Computed values

Q: What does ωB97M-V/SMD//B3LYP-D4 give for the aqueous cleavage of the Si-N bond of Si(NHSiH3)2(NH2)-NH2 (a cluster model of silicon nitride) by HF2⁻ with NH4⁺ (3 further explicit waters, etchant at 1 mol/L, its parts already together, associative path) (remark: this method missed its lab check; the change with temperature is unreliable; ωB97M-V's Si-N barriers are far below those from measured etch rates)?
A: The Gibbs energy barrier at 80 °C (largest rise from the reactants or any minimum reached first, even off the path) is 33.5 kJ/mol and the log10 of the Eyring rate per bond in s⁻¹ (80 °C, 1 mol/L of preassociated etchant) is 7.9.

Task: estimate the ωB97M-V/SMD//B3LYP-D4 result for the aqueous oxidation of the Si-H bond of Si-H at a corner of a ten-atom cage cut from silicon and capped with H, as on a (111) face (a cluster model of silicon) by H2O2 with HCl (3 further explicit waters, etchant at 1 mol/L, its parts already together, one-step oxidation) (remark: this method missed its lab check; the change with temperature is unreliable; B3LYP-D4 and ωB97M-V disagree, so the saddle may be misplaced; probably too high, as this functional overestimates saddles with a long O-O bond).
Answer: Gibbs energy barrier at 80 °C (largest rise from the reactants or any minimum reached first) 149.4 kJ/mol and log10 of the Eyring rate per bond in s⁻¹ (80 °C, 1 mol/L of preassociated etchant) -9.2